Computed values

According to PET-OMAD-S (machine-learned potential), In3GaN3As in P3m1 (+3% shear strain between [0001] and [11-20]) has a total energy per atom referenced to zero strain of 1.538 meV per atom and a τ of 0.947 GPa.